DFT results

Within r²SCAN, B substituting for Si at the Σ3 (111)[1-10] symmetric tilt grain boundary in fluorite NiSi2 (substituting on the most compressed Si site, one solute atom per 0.88 nm²) (remark: not checked against measurements) is found to have an E_seg vs. substitutional solute in bulk NiSi₂ (E_seg < 0: segregation favored) of 0.04 eV.